Simulation summary

compound, symmetry, case, measured, method, remark, result
trigonal NbMo2, #164, under biaxial strain of +2.4% in the (0001) plane, -, DFT (r2SCAN), -, density of states within about 0.2 eV of the Fermi energy 0.533 states/eV per atom; average in-plane stress (tensile positive) 7.003 GPa
Sn, Imma, -4.5% biaxial strain in the (001) plane, "unstrained Sn (α, Fd-3m): band gap = 0.0 eV (300 K)", DFT-PBEsol, -, theoretical band gap 0.00 eV
InSc3SeTe5, -, sheet, -, PET-OMAD-S (machine-learned potential), -, heat of formation -0.91 eV/atom
trigonal Ga2NAs, #156, under biaxial strain of -2.4% in the (0001) plane, -, DFT (r2SCAN), -, out-of-plane strain ε_⊥ for the (0001) orientation 1.220 %
cubic indium fluoride, #221, -, InF3 (R-3c): band gap = 8.2 eV, DFT (r2SCAN), -, theoretical band gap 4.88 eV
orthorhombic SnGeSi4, #44, under biaxial strain of -2.25% in the (001) plane, -, DFT-PBEsol, -, lowest optical phonon frequency at Γ (imaginary shown as negative) 66.94 cm^-1
monoclinic CsRbGe2Cl6, #6, -, -, PET-MAD-S 1.6 (machine-learned potential), -, modulus of rigidity (Hill average) 4.46 GPa; isotropic Young's modulus in the Voigt–Reuss–Hill (VRH) scheme 11.73 GPa; Poisson's ratio (Hill) 0.317; v_L (polycrystal) 2.393 km s⁻¹; S-wave velocity of the polycrystalline material 1.239 km s⁻¹; Θ_D (elastic) 128.8 K
tetragonal ordered Cd0.5Zn0.5O, #115, -, -, DFT-PBEsol, -, lattice constant a 3.366 Å; cell parameter along the c axis 4.906 Å; crystal density 6.268 g/cm³; average distance from each atom to its closest neighbor 2.036 Å
trigonal Zr4Pb4C5Ge3, #156, -, -, rev-vdW-DF2, -, heat of formation 0.60 eV/atom
PtAl, P3m1, -, -, PET-OMat-S (machine-learned potential), -, volume per atom 15.5 A^3/atom
trigonal InAl5Sb6, #156, -, -, DFT-PBEsol, doubtful, average electronic part of the relative permittivity 12.52; static refractive index n(0) averaged over directions 3.538
trigonal ordered InP0.5Sb0.5, #156, at 1 GPa, -, DFT-PBE, -, density of states within about 0.2 eV of the Fermi energy 0.041 states/eV per atom